Calculated properties

When the (110) surface of MgHf4Zn5 (space group P4/mmm) (9.1 Å film) is calculated with r²SCAN, the mean distance to the closest neighbouring atom is 2.786 angstrom, the z$_{max}$ − z$_{min}$ of the slab's atomic positions is 7.324 angstrom and the closest atom–atom distance is 2.736 angstrom.
When a Ga$_\text{Au}$ center (site 1 of 3) in Au5 Mg4 Y1 (space group No. 123) (1/20 substitution) is calculated with r2SCAN+rVV10, the N(E) within ~0.4 eV of E$_F$ is 0.341 states/eV per atom.